| formula | space group | case | method | result |
|---|---|---|---|---|
| (010)-oriented orthorhombic EuF3 surface | - | 10.5 Å thick layer | PBEsol | ⟨dNN⟩ 2.312 angstrom; distance between the top and bottom atomic planes of the slab 9.553 angstrom; shortest nearest-neighbor distance 2.269 angstrom |
| (100)-oriented Al5P3As2 surface | C2 | 4.4 Å thick layer | r2SCAN | ⟨dNN⟩ 2.333 angstrom; distance between the top and bottom atomic planes of the slab 3.183 angstrom; shortest nearest-neighbor distance 2.275 angstrom |
| (010)-oriented Y2Al surface | Pnma | 5.1 Å thick layer | r2SCAN | ⟨dNN⟩ 3.095 angstrom; distance between the top and bottom atomic planes of the slab 3.185 angstrom; shortest nearest-neighbor distance 3.060 angstrom |
| W5Ag | - | (010) film, about 14 Å thick ({100} on the underlying cubic axes), with Ta for the outermost W | PBEsol | ⟨dNN⟩ 2.703 angstrom; thickness d from the bottommost to the topmost atom 12.34 angstrom; first-neighbor distance from a substitutional site to the film's host atoms 2.709 angstrom |
| MnIr2Al4 | - | (0001)-oriented slab, ~13 Å thick, indexed on the ordered crystal's axes, outermost Al replaced by In | PBEsol | ⟨dNN⟩ 2.547 angstrom; thickness d from the bottommost to the topmost atom 12.40 angstrom; first-neighbor distance from a substitutional site to the film's host atoms 2.760 angstrom |
| (010)-oriented SrAu2SnSe4 surface | I222 | 11.8 Å thick layer | PBEsol | ⟨dNN⟩ 2.555 angstrom; distance between the top and bottom atomic planes of the slab 10.98 angstrom; shortest nearest-neighbor distance 2.434 angstrom |
| (101)-oriented W2Co surface | I4/mcm | 5.5 Å thick layer | r2SCAN | ⟨dNN⟩ 2.431 angstrom; distance between the top and bottom atomic planes of the slab 3.956 angstrom; shortest nearest-neighbor distance 2.355 angstrom |
| (100)-oriented YCoGe2 surface | Cmcm | 6.1 Å thick layer | r2SCAN | ⟨dNN⟩ 2.447 angstrom; distance between the top and bottom atomic planes of the slab 4.487 angstrom; shortest nearest-neighbor distance 2.272 angstrom |